{"formula": "CsCl-type CoFe", "case": "tungsten at the cobalt position (W_Co), 1 out of 16", "xc": "optPBE-vdW", "remark": "doubtful: it includes the strain energy of another functional's geometry", "energy of substitution [eV]": 1.14}
{"formula": "Sr2IrAuIn4", "sg": "No. 6", "xc": "PBEsol", "DOS within ~0.4 eV of EF [states/eV per atom]": 0.472}
{"formula": "Zr3WN6", "sg": "Cmc21", "case": "neutral N vacancy (site 3 of 4), 40-atom cell", "xc": "optB88-vdW", "calculated widest gap in the density of states around EF [eV]": 1.294, "calculated HOMO-LUMO energy gap ΔEHL [eV]": 0.000}
{"formula": "Zr2RuPtGe2", "sg": "Pmc21", "xc": "r2SCAN", "DOS within ~0.4 eV of EF [states/eV per atom]": 0.557, "energy relative to the composition-weighted average of ZrRuGe and ZrPtGe in their Pnma forms [meV per atom]": 6.565}